Computed values

| Formula | Case | Functional | Remark | Result |
|---|---|---|---|---|
| clean (010)-oriented NiSi surface (Pnma convention, b shorter than a and c) | surface Si atom (bonded to 4 Ni and Si, and to Si of the adsorbate; 0.2 Å above the adsorbate-free surface's top heavy atom) beside reacted SiMe3(NHSiMe3) (split into C3H9Si (on Si) and C3H10NSi (on Si)), surface coverage 0.44 nm⁻² | PBEsol ΔSCF on r2SCAN+rVV10 geometries | its lab check passed, but had no case like this; the thin slab distorts; the surface is metastable, as it has a lower form; other products may be lower | core-level Si 2p3/2 binding energy (from the Fermi level, calibrated to one measured line) 99.18 eV; core-level Si 2p3/2 binding-energy shift (relative to the substrate's own line) -0.59 eV |
| the reaction cyclo[CH2CH2CH2CH2CH2]* → cyclo[CH2CH2CH2CH2CH]* + H* on Ir(100) | - | optB88-vdW//rev-vdW-DF2 | not checked against measurements | reaction energy (each species adsorbed separately) -0.30 eV |
| dissociation step *CHCC → *CH + *C2 on the (0001) facet of Ti5Si3 terminated by both Si and Ti | - | RPBE//rev-vdW-DF2 | not checked against measurements; the program warned about an electronic state; an adsorbed atom has sunk below the surface | reaction energy (each species adsorbed separately) -1.19 eV |
| hydroxylated α-Al2O3(0001) substrate with 5.1 × 10¹⁴ terminal and 5.1 × 10¹⁴ bridging OH groups per cm² | C atom (bonded to 3 H and C) of intact adsorbed acetic acid, surface coverage 0.73 nm⁻² | r2SCAN+rVV10 | a bond of the surface opens | shortest bond length C-H 1.08 Å; longest bond length C-H 1.09 Å; bond length C-C 1.48 Å; height above the adsorbate-free surface's top heavy atom 1.2 Å |
| Hf(NMe2)4 adsorbed on AlN(0001), with OH on three in four of the top Al atoms and H2O on the rest | associative (non-dissociative) adsorption at 1.00 nm⁻² | r2SCAN+rVV10 | not checked against measurements; the slab has an unscreened polarization field; the surface is metastable, as it has a lower form; at best metastable, as a reacted form is lower in r2SCAN+rVV10 | adsorption energy (negative if bound) -1.24 eV |
| SiH3N(CH3)2 on nickel-terminated δ-Ni2Si(100) (axes b < a < c) with a pre-existing N(CH3)2 coverage of 3.8 per nm² | slab area 1.05 × 10⁻¹⁴ cm² per cell | rev-vdW-DF2 | this method missed its lab check on clean surfaces; the surface itself rearranges; the layer rearranges into a higher form than its reference, and a lower one may exist | adsorption energy (negative if bound) -1.34 eV |
| unsupported 12-cation-layer (101) slab cleaved from ferroelectric o-Hf0.5Zr0.5O2 (Pca21) | polar c axis, layer-by-layer Hf/Zr ordering, OH⁻ and H⁺ adsorbed on the positive and negative faces respectively, each at 1 per 37 Å² | r2SCAN on r2SCAN+rVV10 geometries | not checked against measurements; the bare film is only metastable | energy change from the bare film (per pair of charges put on the faces, taking up H2O, negative if favorable) -3.662 eV |
| In-Ga-Zn oxide (amorphous, 5:1:6 metal atomic ratio) | Zn atom (bonded to 4 O; 2.72 Å from the defect) at interstitial H (charge -1; as H on metal; nearest metals Zn at 1.6 Å, In at 2.6 Å, Zn at 2.7 Å, Ga at 3.1 Å and Zn at 3.1 Å) | r2SCAN | such values missed their lab check; a learned potential made the glass; usually not the lowest form at this charge; includes a lasting rearrangement of the glass | quadrupole coupling C_Q of ⁶⁷Zn 22.7 MHz; field-gradient asymmetry η 0.41 |